DFT results

1. amorphous indium gallium oxide with an atomic In:Ga ratio of 3:1, In atom (neighbours O at 2.11, 2.13, 2.16, 2.23 and 2.26 Å; nearest metal In at 3.24 Å; 2.22 Å from the defect) with the most spin in its sphere at an O vacancy (charge +1; the missing O was bonded to 4 In; nearest metals In at 2.2 Å, In at 2.3 Å, In at 2.3 Å, In at 2.4 Å and In at 3.6 Å): LAK on r2SCAN geometries (remark: not checked against measurements; a learned potential made the glass; it may ionize in a larger cell; the isotropic part lacks core polarization; this form is never the stable one in HSE06) isotropic ¹¹⁵In hyperfine coupling 881 MHz, principal ¹¹⁵In hyperfine value (smallest in size) 848 MHz, principal ¹¹⁵In hyperfine value (middle in size) 849 MHz, principal ¹¹⁵In hyperfine value (largest in size) 944 MHz
2. amorphous In-Ga-Zn oxide (In:Ga:Zn = 1:3:6), In atom (neighbours O at 2.09, 2.09, 2.13, 2.23 and 2.40 Å; nearest metal Zn at 3.02 Å; 5.68 Å from the defect) at an O vacancy (charge +1; the missing O was bonded to 1 Ga and 2 Zn; nearest metals Zn at 1.8 Å, Ga at 1.8 Å, Ga at 2.8 Å, Zn at 2.9 Å and Zn at 3.4 Å): HSE06 on r2SCAN geometries (remark: not checked against measurements; a learned potential made the glass; it may ionize in a larger cell; this method's Ga and In couplings were 30 to 70% too small in two measured radicals; the isotropic part lacks core polarization; this form is never the stable one in HSE06) isotropic ¹¹⁵In hyperfine coupling 46.3 MHz, principal ¹¹⁵In hyperfine value (smallest in size) 45.8 MHz, principal ¹¹⁵In hyperfine value (middle in size) 45.9 MHz, principal ¹¹⁵In hyperfine value (largest in size) 47.3 MHz
3. amorphous In-Ga-Zn oxide (In:Ga:Zn = 1:2:1), In atom (neighbours O at 2.08, 2.15, 2.17, 2.19, 2.21 and 2.28 Å; nearest metal Ga at 3.00 Å; 4.9 Å from the defect) at an O vacancy (charge +1; the missing O was bonded to 1 In, 1 Ga and 1 Zn; nearest metals Ga at 1.9 Å, In at 2.1 Å, Zn at 2.1 Å, Zn at 3.4 Å and Ga at 3.5 Å): HSE06 on r2SCAN geometries (remark: not checked against measurements; a learned potential made the glass; this method's Ga and In couplings were 30 to 70% too small in two measured radicals; the isotropic part lacks core polarization; this form is never the stable one in HSE06) isotropic ¹¹⁵In hyperfine coupling 102 MHz, principal ¹¹⁵In hyperfine value (smallest in size) 96.0 MHz, principal ¹¹⁵In hyperfine value (middle in size) 97.0 MHz, principal ¹¹⁵In hyperfine value (largest in size) 112 MHz
4. amorphous In-Ga-Zn oxide (In:Ga:Zn = 5:1:6), In atom (neighbours O at 2.06, 2.08, 2.11 and 2.22 Å; H at 2.09 Å; nearest metal Zn at 3.06 Å; 2.09 Å from the defect) at interstitial H (charge 0; as H on metal; nearest metals Zn at 1.8 Å, Zn at 1.8 Å, In at 2.1 Å, Zn at 2.9 Å and In at 3.5 Å): HSE06 on r2SCAN geometries (remark: a learned potential made the glass; the structure isn't a minimum in HSE06; this method's Ga and In couplings were 30 to 70% too small in two measured radicals; the isotropic part lacks core polarization; this form is never the stable one in HSE06) isotropic ¹¹⁵In hyperfine coupling -201 MHz, principal ¹¹⁵In hyperfine value (smallest in size) -184 MHz, principal ¹¹⁵In hyperfine value (middle in size) -208 MHz, principal ¹¹⁵In hyperfine value (largest in size) -211 MHz
5. amorphous-phase InGaZnO4, In atom (neighbours O at 2.08, 2.19, 2.21, 2.22, 2.30 and 2.33 Å; nearest metal Ga at 2.96 Å; 6.39 Å from the defect) at an O vacancy holding one H (charge 0; as H on metal; the missing O was bonded to 1 In and 3 Zn; nearest metals Zn at 1.7 Å, Zn at 1.9 Å, Zn at 2.6 Å, In at 2.7 Å and Ga at 3.2 Å): r2SCAN meta-GGA (remark: not checked against measurements; a learned potential made the glass; this method's Ga and In couplings were 30 to 70% too small in two measured radicals; the isotropic part lacks core polarization; this form is never the stable one in HSE06) isotropic ¹¹⁵In hyperfine coupling 28.8 MHz, principal ¹¹⁵In hyperfine value (smallest in size) 28.3 MHz, principal ¹¹⁵In hyperfine value (middle in size) 28.3 MHz, principal ¹¹⁵In hyperfine value (largest in size) 29.7 MHz
6. amorphous phase of In-Ga-Zn-O with 1:4:1 cation stoichiometry, In atom (neighbours O at 2.07, 2.09, 2.12, 2.19 and 2.20 Å; nearest metal Ga at 3.00 Å; 4.5 Å from the defect) at an O vacancy (charge +1; the missing O was bonded to 3 Ga; nearest metals Ga at 1.7 Å, Ga at 2.1 Å, Ga at 2.4 Å, Ga at 3.4 Å and In at 3.6 Å): HSE06 on r2SCAN geometries (remark: not checked against measurements; a learned potential made the glass; this method's Ga and In couplings were 30 to 70% too small in two measured radicals; the isotropic part lacks core polarization; this form is never the stable one in HSE06) isotropic ¹¹⁵In hyperfine coupling 41.8 MHz, principal ¹¹⁵In hyperfine value (smallest in size) 40.2 MHz, principal ¹¹⁵In hyperfine value (middle in size) 40.5 MHz, principal ¹¹⁵In hyperfine value (largest in size) 44.8 MHz
7. amorphous In-Ga-Zn oxide (In:Ga:Zn = 2:1:2), In atom (neighbours O at 2.15, 2.15, 2.15, 2.16 and 2.17 Å; nearest metal Zn at 2.94 Å; 4.52 Å from the defect) at an O vacancy holding one H (charge 0; as H on metal; the missing O was bonded to 2 In and 1 Zn; nearest metals Zn at 1.8 Å, In at 2.1 Å, In at 2.4 Å, Zn at 2.9 Å and Ga at 3.6 Å): HSE06 on r2SCAN geometries (remark: not checked against measurements; a learned potential made the glass; this method's Ga and In couplings were 30 to 70% too small in two measured radicals; the isotropic part lacks core polarization; this form is never the stable one in HSE06) isotropic ¹¹⁵In hyperfine coupling 43.8 MHz, principal ¹¹⁵In hyperfine value (smallest in size) 42.9 MHz, principal ¹¹⁵In hyperfine value (middle in size) 43.5 MHz, principal ¹¹⁵In hyperfine value (largest in size) 44.9 MHz
8. amorphous indium zinc oxide with an atomic In:Zn ratio of 1:2, In atom (neighbours O at 2.05, 2.07, 2.15 and 2.18 Å; nearest metal In at 3.14 Å; 5.0 Å from the defect) at an O vacancy holding one H (charge 0; as H on metal; the missing O was bonded to 1 In and 2 Zn; nearest metals Zn at 1.8 Å, Zn at 2.0 Å, In at 2.1 Å, In at 3.2 Å and Zn at 3.3 Å): HSE06 on r2SCAN geometries (remark: not checked against measurements; a learned potential made the glass; it may ionize in a larger cell; this method's Ga and In couplings were 30 to 70% too small in two measured radicals; the isotropic part lacks core polarization; this form is never the stable one in HSE06) isotropic ¹¹⁵In hyperfine coupling 1510 MHz, principal ¹¹⁵In hyperfine value (smallest in size) 1456 MHz, principal ¹¹⁵In hyperfine value (middle in size) 1462 MHz, principal ¹¹⁵In hyperfine value (largest in size) 1611 MHz
9. amorphous indium zinc oxide with an atomic In:Zn ratio of 2:1, In atom (neighbours O at 2.08, 2.08, 2.09 and 2.16 Å; nearest metal In at 3.17 Å; 2.12 Å from the defect) at an O vacancy (charge +1; the missing O was bonded to 3 In; nearest metals In at 1.9 Å, In at 2.1 Å, In at 2.2 Å, Zn at 3.5 Å and Zn at 3.6 Å): HSE06 on r2SCAN geometries (remark: not checked against measurements; a learned potential made the glass; the structure isn't a minimum in HSE06; it may ionize in a larger cell; this method's Ga and In couplings were 30 to 70% too small in two measured radicals; the isotropic part lacks core polarization; this form is never the stable one in HSE06) isotropic ¹¹⁵In hyperfine coupling 565 MHz, principal ¹¹⁵In hyperfine value (smallest in size) 546 MHz, principal ¹¹⁵In hyperfine value (middle in size) 547 MHz, principal ¹¹⁵In hyperfine value (largest in size) 602 MHz
10. amorphous phase of In-Ga-Zn-O with 2:1:3 cation stoichiometry, In atom (neighbours O at 2.11, 2.13, 2.18, 2.22, 2.27 and 2.36 Å; nearest metal In at 3.07 Å; 4.39 Å from the defect) at an O vacancy holding one H (charge 0; as H on metal; the missing O was bonded to 2 In, 1 Ga and 1 Zn; nearest metals In at 1.7 Å, In at 1.8 Å, Ga at 2.5 Å, Zn at 2.6 Å and Zn at 3.2 Å): r2SCAN meta-GGA (remark: not checked against measurements; a learned potential made the glass; this method's Ga and In couplings were 30 to 70% too small in two measured radicals; the isotropic part lacks core polarization; this form is never the stable one in HSE06) isotropic ¹¹⁵In hyperfine coupling -25.7 MHz, principal ¹¹⁵In hyperfine value (smallest in size) -25.1 MHz, principal ¹¹⁵In hyperfine value (middle in size) -25.8 MHz, principal ¹¹⁵In hyperfine value (largest in size) -26.3 MHz
11. amorphous In-Ga oxide (In:Ga = 1:2), In atom (neighbours O at 2.11, 2.12, 2.12 and 2.30 Å; nearest metal Ga at 2.88 Å; 3.34 Å from the defect) at an O vacancy holding one H (charge 0; as H on metal; the missing O was bonded to 1 In and 2 Ga; nearest metals Ga at 1.6 Å, Ga at 1.7 Å, In at 2.9 Å, Ga at 3.1 Å and Ga at 3.2 Å): HSE06 on r2SCAN geometries (remark: not checked against measurements; a learned potential made the glass; this method's Ga and In couplings were 30 to 70% too small in two measured radicals; the isotropic part lacks core polarization; this form is never the stable one in HSE06) isotropic ¹¹⁵In hyperfine coupling 1380 MHz, principal ¹¹⁵In hyperfine value (smallest in size) 1313 MHz, principal ¹¹⁵In hyperfine value (middle in size) 1315 MHz, principal ¹¹⁵In hyperfine value (largest in size) 1511 MHz
12. amorphous phase of In-Ga-Zn-O with 1:1:2 cation stoichiometry, In atom (neighbours O at 2.01, 2.11, 2.20, 2.25 and 2.26 Å; nearest metal Zn at 2.96 Å; 2.32 Å from the defect) at an O vacancy (charge +1; the missing O was bonded to 1 In, 1 Ga and 2 Zn; nearest metals Zn at 1.7 Å, Zn at 2.0 Å, In at 2.3 Å, Ga at 2.9 Å and Ga at 3.7 Å): HSE06 on r2SCAN geometries (remark: not checked against measurements; a learned potential made the glass; this method's Ga and In couplings were 30 to 70% too small in two measured radicals; the isotropic part lacks core polarization; this form is never the stable one in HSE06) isotropic ¹¹⁵In hyperfine coupling 107 MHz, principal ¹¹⁵In hyperfine value (smallest in size) 88.0 MHz, principal ¹¹⁵In hyperfine value (middle in size) 93.0 MHz, principal ¹¹⁵In hyperfine value (largest in size) 139 MHz
13. amorphous phase of In-Ga-Zn-O with 1:3:2 cation stoichiometry, In atom (neighbours O at 2.08, 2.09, 2.13, 2.24 and 2.27 Å; nearest metal Ga at 2.99 Å; 2.59 Å from the defect) at an O vacancy (charge +1; the missing O was bonded to 3 In and 1 Ga; nearest metals Ga at 1.8 Å, In at 2.4 Å, In at 2.5 Å, In at 2.6 Å and Zn at 3.0 Å): LAK on r2SCAN geometries (remark: not checked against measurements; a learned potential made the glass; the isotropic part lacks core polarization; this form is never the stable one in HSE06) isotropic ¹¹⁵In hyperfine coupling 76.0 MHz, principal ¹¹⁵In hyperfine value (smallest in size) 72.0 MHz, principal ¹¹⁵In hyperfine value (middle in size) 73.0 MHz, principal ¹¹⁵In hyperfine value (largest in size) 83.0 MHz
14. amorphous indium zinc oxide with an atomic In:Zn ratio of 1:5, In atom (neighbours O at 2.16, 2.16, 2.19, 2.22, 2.24 and 2.31 Å; nearest metal Zn at 3.06 Å; 3.88 Å from the defect) at interstitial H (charge 0; as H on metal; nearest metals Zn at 1.7 Å, Zn at 1.7 Å, In at 2.8 Å, Zn at 3.0 Å and In at 3.0 Å): r2SCAN meta-GGA (remark: a learned potential made the glass; the structure isn't a minimum in HSE06; this method's Ga and In couplings were 30 to 70% too small in two measured radicals; the isotropic part lacks core polarization; this form is never the stable one in HSE06) isotropic ¹¹⁵In hyperfine coupling -44.4 MHz, principal ¹¹⁵In hyperfine value (smallest in size) -43.2 MHz, principal ¹¹⁵In hyperfine value (middle in size) -43.7 MHz, principal ¹¹⁵In hyperfine value (largest in size) -46.3 MHz
15. amorphous phase of In-Ga-Zn-O with 4:2:3 cation stoichiometry, In atom (neighbours O at 2.08, 2.15, 2.16, 2.22 and 2.25 Å; nearest metal In at 3.00 Å; 2.14 Å from the defect) at an O vacancy (charge +1; the missing O was bonded to 3 In; nearest metals In at 2.1 Å, In at 2.1 Å, In at 2.5 Å, Zn at 2.9 Å and In at 3.3 Å): LAK on r2SCAN geometries (remark: not checked against measurements; a learned potential made the glass; it may ionize in a larger cell; the isotropic part lacks core polarization; this form is never the stable one in HSE06) isotropic ¹¹⁵In hyperfine coupling 981 MHz, principal ¹¹⁵In hyperfine value (smallest in size) 936 MHz, principal ¹¹⁵In hyperfine value (middle in size) 940 MHz, principal ¹¹⁵In hyperfine value (largest in size) 1068 MHz
16. amorphous phase of In-Ga-Zn-O with 10:1:1 cation stoichiometry, In atom (neighbours O at 2.09, 2.15, 2.18, 2.25 and 2.57 Å; nearest metal In at 3.20 Å; 2.31 Å from the defect) at an O vacancy (charge +1; the missing O was bonded to 4 In; nearest metals In at 2.2 Å, In at 2.3 Å, In at 2.4 Å and In at 2.7 Å): HSE06 on r2SCAN geometries (remark: not checked against measurements; a learned potential made the glass; it may ionize in a larger cell; this method's Ga and In couplings were 30 to 70% too small in two measured radicals; the isotropic part lacks core polarization; this form is never the stable one in HSE06) isotropic ¹¹⁵In hyperfine coupling 612 MHz, principal ¹¹⁵In hyperfine value (smallest in size) 600 MHz, principal ¹¹⁵In hyperfine value (middle in size) 601 MHz, principal ¹¹⁵In hyperfine value (largest in size) 637 MHz
17. amorphous phase of In-Ga-Zn-O with 4:1:1 cation stoichiometry, In atom (neighbours O at 2.01, 2.12, 2.16, 2.16 and 2.21 Å; nearest metal In at 3.08 Å; 3.91 Å from the defect) at an O vacancy (charge +1; the missing O was bonded to 3 In and 1 Zn; nearest metals In at 2.2 Å, In at 2.3 Å, Zn at 2.6 Å, In at 2.6 Å and Ga at 3.3 Å): HSE06 on r2SCAN geometries (remark: not checked against measurements; a learned potential made the glass; it may ionize in a larger cell; this method's Ga and In couplings were 30 to 70% too small in two measured radicals; the isotropic part lacks core polarization; this form is never the stable one in HSE06) isotropic ¹¹⁵In hyperfine coupling 205 MHz, principal ¹¹⁵In hyperfine value (smallest in size) 203 MHz, principal ¹¹⁵In hyperfine value (middle in size) 204 MHz, principal ¹¹⁵In hyperfine value (largest in size) 209 MHz
18. amorphous phase of In-Ga-Zn-O with 5:1:3 cation stoichiometry, In atom (neighbours O at 2.09, 2.10, 2.15, 2.15 and 2.27 Å; nearest metal Zn at 3.09 Å; 5.23 Å from the defect) at an O vacancy (charge +1; the missing O was bonded to 3 In and 1 Zn; nearest metals Zn at 1.8 Å, In at 2.2 Å, In at 2.3 Å, In at 2.5 Å and In at 3.6 Å): HSE06 on r2SCAN geometries (remark: not checked against measurements; a learned potential made the glass; it may ionize in a larger cell; this method's Ga and In couplings were 30 to 70% too small in two measured radicals; the isotropic part lacks core polarization; this form is never the stable one in HSE06) isotropic ¹¹⁵In hyperfine coupling 75.6 MHz, principal ¹¹⁵In hyperfine value (smallest in size) 74.3 MHz, principal ¹¹⁵In hyperfine value (middle in size) 74.6 MHz, principal ¹¹⁵In hyperfine value (largest in size) 77.9 MHz
19. amorphous phase of In-Ga-Zn-O with 2:1:1 cation stoichiometry, In atom (neighbours O at 2.07, 2.11, 2.15 and 2.22 Å; nearest metal In at 3.12 Å; 2.15 Å from the defect) with the most spin in its sphere at an O vacancy (charge +1; the missing O was bonded to 2 In and 2 Zn; nearest metals In at 2.1 Å, Zn at 2.2 Å, In at 2.3 Å, Zn at 2.5 Å and Zn at 3.5 Å): r2SCAN meta-GGA (remark: not checked against measurements; a learned potential made the glass; it may ionize in a larger cell; this method's Ga and In couplings were 30 to 70% too small in two measured radicals; the isotropic part lacks core polarization; this form is never the stable one in HSE06) isotropic ¹¹⁵In hyperfine coupling 1728 MHz, principal ¹¹⁵In hyperfine value (smallest in size) 1684 MHz, principal ¹¹⁵In hyperfine value (middle in size) 1689 MHz, principal ¹¹⁵In hyperfine value (largest in size) 1813 MHz
20. amorphous indium zinc oxide with an atomic In:Zn ratio of 1:1, In atom (neighbours O at 2.08, 2.12, 2.12, 2.13 and 2.25 Å; nearest metal In at 3.20 Å; 4.37 Å from the defect) at an O vacancy (charge +1; the missing O was bonded to 3 In; nearest metals In at 2.2 Å, In at 2.2 Å, In at 2.4 Å, Zn at 3.2 Å and Zn at 3.4 Å): r2SCAN meta-GGA (remark: not checked against measurements; a learned potential made the glass; it may ionize in a larger cell; this method's Ga and In couplings were 30 to 70% too small in two measured radicals; the isotropic part lacks core polarization; this form is never the stable one in HSE06) isotropic ¹¹⁵In hyperfine coupling 100 MHz, principal ¹¹⁵In hyperfine value (smallest in size) 96.0 MHz, principal ¹¹⁵In hyperfine value (middle in size) 97.0 MHz, principal ¹¹⁵In hyperfine value (largest in size) 105 MHz
21. amorphous indium gallium oxide with an atomic In:Ga ratio of 1:1, In atom (neighbours O at 2.06, 2.09, 2.11, 2.11 and 2.23 Å; nearest metal Ga at 2.96 Å; 4.76 Å from the defect) at an O vacancy (charge +1; the missing O was bonded to 1 In and 2 Ga; nearest metals Ga at 1.7 Å, In at 1.9 Å, Ga at 2.5 Å, Ga at 3.3 Å and In at 3.4 Å): LAK on r2SCAN geometries (remark: not checked against measurements; a learned potential made the glass; the isotropic part lacks core polarization; this form is never the stable one in HSE06) isotropic ¹¹⁵In hyperfine coupling 32.2 MHz, principal ¹¹⁵In hyperfine value (smallest in size) 29.6 MHz, principal ¹¹⁵In hyperfine value (middle in size) 29.8 MHz, principal ¹¹⁵In hyperfine value (largest in size) 37.1 MHz
22. amorphous phase of In-Ga-Zn-O with 3:1:2 cation stoichiometry, In atom (neighbours O at 2.19, 2.24, 2.24, 2.33 and 2.64 Å; H at 2.37 Å; nearest metal Ga at 2.86 Å; 2.2 Å from the defect) with the most spin in its sphere at an O vacancy holding one H (charge 0; as H on metal; the missing O was bonded to 2 In, 1 Ga and 1 Zn; nearest metals Zn at 1.9 Å, Ga at 2.0 Å, In at 2.1 Å, In at 2.2 Å and Ga at 3.7 Å): r2SCAN meta-GGA (remark: not checked against measurements; a learned potential made the glass; it may ionize in a larger cell; this method's Ga and In couplings were 30 to 70% too small in two measured radicals; the isotropic part lacks core polarization; this form is never the stable one in HSE06) isotropic ¹¹⁵In hyperfine coupling 6012 MHz, principal ¹¹⁵In hyperfine value (smallest in size) 5949 MHz, principal ¹¹⁵In hyperfine value (middle in size) 5950 MHz, principal ¹¹⁵In hyperfine value (largest in size) 6135 MHz